| crystal | symmetry | system | method | remark | result | experiment |
|---|---|---|---|---|---|---|
| W11Al4 | P-1 | (001) surface | DFT (r2SCAN) | - | E_surf 2.87 J m⁻² | - |
| Bi2 Ca4 O1 | I4/mmm | - | hybrid DFT (HSE06) | - | calculated band gap 1.42 eV | - |
| V2WMo | Fm-3m | - | r2SCAN, at 300 K with vibrations | - | vibrationally corrected r²SCAN volume at 300 K 14.44 A^3/atom | - |
| K2VS2F | P-3m1 | - | DFT (r2SCAN) | - | D_calc 2.92 g/cm3; decomposition energy ΔE_d (compound minus competing phases) 34 meV/atom; cohesive energy 4.05 eV/atom | - |
| RuCu2Zn5 | I4/mmm | (103) surface | DFT (r2SCAN) | - | E_surf 1.51 J m⁻² | - |
| chalcopyrite AgInTe2 | - | - | HSEsol | - | magnetic moment 0.00 μB/atom | - |
| B3 C2 Pu2 | Cmmm | - | DFT (r2SCAN) | - | D_calc 10.48 g/cm3; decomposition energy ΔE_d (compound minus competing phases) 46 meV/atom; cohesive energy 6.20 eV/atom; DOS at the Fermi level 0.52 per eV per atom | - |
| Ge1 Ni4 V1 | C2/m | (13-1)-oriented surface, slab: large | DFT (r2SCAN) | - | r²SCAN ΔE_ads(S) -2.44 eV | - |
| Cu3 Ga3 Hg2 Te8 | P-4 | - | hybrid DFT (HSE06) | - | calculated band gap 0.87 eV | - |
| TlPrTe2 | R-3m | - | hybrid DFT (HSE06) | 4f levels left out | calculated minimum direct energy gap 1.81 eV | - |
| Cu2 Li5 Ni3 O10 | P-1 | - | DFT (r2SCAN) | - | volume per atom 8.4 A^3/atom | - |
| Ca7AgPt24O48 | Cmmm | - | DFT (r2SCAN) | the magnetic order is undecided | magnetic moment 0.01 μB/atom | - |
| Ba2 Ni1 Sn6 | P-3m1 | - | DFT (r2SCAN) | - | bulk modulus K 32 GPa | - |
| Al1 O3 V1 | R-3 | (100)-oriented surface | r2SCAN+U | with the H2O split | energy change upon H2O adsorption on a metal or metalloid ion -1.43 eV; ΔΔE_ads(H2O − NH3) at a metal/metalloid ion site -0.08 eV | - |
| monoclinic LaBO3 | - | - | hybrid DFT (HSE06) | - | E_f -3.21 eV/atom | - |
| GeMo7S16 | Cm | - | hybrid DFT (HSE06) | - | calculated band gap 0.28 eV | - |
| As2 Ca3 Ni6 Sb4 | Immm | - | DFT (r2SCAN) | - | magnetic moment 0.00 μB/atom | - |
| Cd1 Se3 Zn2 | Cc | (101)-oriented surface | r2SCAN+rVV10 | - | E_surf 0.52 J m⁻² | - |
| Nb1 O48 Si15 Zn16 | P1 | - | DFT (r2SCAN) | - | E_f -2.43 eV/atom | - |
| Fe1 Ge8 Sn3 Te12 | P1 | - | r2SCAN+rVV10 | - | volume per atom 28.4 A^3/atom | - |
| Co3 Ga1 Nb2 | P63/mmc | - | DFT (r2SCAN) | - | mean energy for a set of vacant lattice sites 2.30 eV | - |
| Hg1 Te4 Zn3 | I-42m | - | hybrid DFT (HSE06) | - | calculated minimum direct energy gap 1.63 eV; calculated band gap including spin-orbit coupling 1.33 eV | - |
| MgHfN2 | R-3m | - | DFT (r2SCAN) | - | ionisation energy of a hydrogen-like donor 4.3 meV; donor Bohr radius 41.1 angstrom; total (electronic + ionic) dielectric constant ε_0 for screening of a point charge 40.7 | - |
| Sr3Al3N5 | P-1 | (21-2) surface | r2SCAN+rVV10 | - | E_surf 1.35 J m⁻² | - |
| Zr2AlC MAX phase | - | compare: mixture | DFT (LDA) | - | volume in the local-density approximation 16.66 A^3/atom; LDA-calculated formation enthalpy ΔH_f at 0 K -0.703 eV/atom | - |
| Zr2TcIn | Fm-3m | - | DFT (r2SCAN) | - | magnetic moment 0.00 μB/atom | - |
| Ge1 Se4 Zn2 | I-42m | (101)-oriented surface | r2SCAN+rVV10 | - | E_surf 0.46 J m⁻² | - |
| Ca1 Pt1 Si3 | I4mm | (100)-oriented surface | DFT (r2SCAN) | - | adsorption energy of intact H2S (r²SCAN) -0.56 eV | - |
| F8 K2 Re1 | Pnma | (011)-oriented surface | r2SCAN+rVV10 | about 1.5 eV more on a face of like energy | semilocal EA 3.95 eV; semilocal IP 5.73 eV | - |
| bixbyite In2O3 | - | - | r2SCAN+rVV10 | - | rigidity modulus 64 GPa; Young's modulus 172 GPa | In2O3 (phase not stated): Young's modulus = 160.03 GPa (film, 298 K, crystallised by plasma bombardment at -800 V bias, on glass, 30 nm indentation depth, nanoindentation) |
| O1 Ti6 | P-31c | - | DFT (r2SCAN) | - | bulk modulus K 141 GPa | - |
| Al3 Fe2 Si1 | Fd-3m | - | DFT (r2SCAN) | - | maximum local moment m_max 1.27 Bohr magnetons; magnetisation μ_0M 0.00 T; unsigned degree of spin polarisation at E_F 0.00 %; magnetic energy difference ΔE = E_other − E_FM (lowest-energy other order) -39 meV per magnetic atom | - |